DFT results

At the r2SCAN+rVV10 level, monoclinic LiBO2 (ISPIN = 1) shows a density of 2.31 g/cc and a cohesive energy per atom of 5.98 eV/atom. In the lab, LiBO2 (P21/c) shows a density of 2.18 g/cm³.

At the r2SCAN+rVV10 level, BaZn2GeAs (I4mm, tetragonal) shows a calculated energy gap of 0.00 eV.

At the r2SCAN level, Li2Mg5Ni3O10 (P-1, triclinic) shows a density of 4.42 g/cc, an E_compound − E_competing phases of 37 meV per atom, a cohesive energy per atom of 4.90 eV/atom and a D(EF) of 0.26 per eV per atom.

At the r2SCAN+U+rVV10 level, MnVO4 (C2/m, monoclinic) shows a heat of formation of -2.18 eV/atom.

According to r2SCAN, Hf3Ti2Co5As5 (R3m, rhombohedral) has a mean atomic volume of 15.4 Å^3/atom.

At the the learned potential PET-MAD (on structures that it relaxed and DFT didn't) level, NaLu5C2O4 (C2/m, monoclinic) (ion: Na, by: vacancy) shows a vacancy-mediated Na migration barrier (MLIP) of 1.26 eV.

According to r2SCAN, Na2BiRuO6 (R-3, rhombohedral) has a max. atomic moment of 1.41 μ_B and a μ_0M_s of 0.00 T.

At the r2SCAN, quasi-harmonic to first order level, ThPa2Hf2P5 (R-3m, rhombohedral) shows a direction-averaged linear expansion coefficient αL(300 K) computed with the r2SCAN functional of 7.4 10⁻⁶/K, a linear thermal expansivity α averaged from 300 K to 1000 K using the r2SCAN meta-GGA of 8.2 10⁻⁶/K, an average Grüneisen parameter at 300 K (r2SCAN) of 1.62 and a (∂P/∂T)_V at 300 K (r2SCAN) of 2.98 MPa/K.

According to HSE06, Ba2Ag2BiSb (P-6m2, hexagonal) has a mean atomic volume of 32.7 Å^3/atom.

At the r2SCAN level, Pt6Si2B (P-62m, hexagonal) shows a heat of formation of -0.41 eV/atom.

According to r2SCAN, Ag3Co2F10 (P-1, triclinic) has a mean atomic volume of 13.5 Å^3/atom.

At the r2SCAN+rVV10 level, Hg3SCl2 (P-1) shows a density of 7.45 g/cc, an E_compound − E_competing phases of 24 meV per atom and a cohesive energy per atom of 1.87 eV/atom.

According to HSEsol, Cs2RbI3 (Cmcm, orthorhombic) has a mean atomic volume of 48.5 Å^3/atom.

At the HSEsol level, RbLiZnS2 (I-4m2, tetragonal) shows a mean atomic volume of 21.0 Å^3/atom.

According to r2SCAN, NaPdAs (Cmcm, orthorhombic) has a mean atomic volume of 19.3 Å^3/atom.

At the PBE level, LaFeNi4 (Cmmm) shows a density of 8.08 g/cc, an E_compound − E_competing phases of 15 meV per atom, a cohesive energy per atom of 4.93 eV/atom and a D(EF) of 0.64 per eV per atom.

According to HSEsol, BaYCuTe3 (Cmcm, orthorhombic) has a calculated energy gap of 1.06 eV.

According to r2SCAN, NbVO4 (Cmmm) has a magnetization M of 0.00 Bohr magnetons per atom.

At the r2SCAN level, PrPd6Zn (Fm-3m) (remark: 4f moments left out) shows a magnetization M of 0.00 Bohr magnetons per atom.

According to r2SCAN, CuPdF6 (R-3, rhombohedral) has a calculated energy gap of 0.24 eV.

According to r2SCAN+U, NaBe2CrO4 (R-3m) has a magnetization M of 0.00 Bohr magnetons per atom.

At the r2SCAN+D4 level, Bi7Sb (R3m, rhombohedral) shows a density of 9.26 g/cc, an E_compound − E_competing phases of 6 meV per atom and a D(EF) of 0.08 per eV per atom.

At the r2SCAN level, BaZnSb2 (Imm2) shows a mean atomic volume of 30.6 Å^3/atom.

At the r2SCAN+rVV10 level, Be2As2O7 (Cmmm, orthorhombic) shows a heat of formation of -1.84 eV/atom.

According to r2SCAN, Ca5Ir2N6 (I4/mmm, tetragonal) has a density of 5.51 g/cc, an E_compound − E_competing phases of 27 meV per atom, a cohesive energy per atom of 4.85 eV/atom and a D(EF) of 0.30 per eV per atom.

At the the RPA on formation and cohesion (on PBEsol's orbitals) level, NiGa (P213, cubic) shows a random-phase-approximation (RPA) formation energy of -0.41 eV/atom. Experiment gives NiGa (B2, Pm-3m) a formation enthalpy of -91 kJ/mol.

According to r2SCAN+U+rVV10, MnWBr4 (C2) has a max. atomic moment of 4.48 μ_B, a μ_0M_s of 0.00 T and an energy gain of the FM state over the most stable alternative spin configuration of -290 meV per magnetic atom.

According to G0W0@r2SCAN, before the exciton, Sr7NbSi2N9 (P21/m, monoclinic) has a calculated QP gap Eg (G₀W₀, no e–h interaction) of 3.06 eV.

At the r2SCAN level, Mg3Co5B2 (Pbam, orthorhombic) shows a density of 5.60 g/cc, a cohesive energy per atom of 4.16 eV/atom and a D(EF) of 0.379 per eV per atom.

At the r2SCAN level, Ca(BH4)2 (P-42m, tetragonal) shows a heat of formation of -0.37 eV/atom.

At the HSE06 level, BaSr2SnSe4 (P4/mmm, tetragonal) shows a calculated direct gap Eg^dir of 1.06 eV.

According to HSE06, Rb2GeF6 (P-3m1) has a calculated direct gap Eg^dir of 8.83 eV.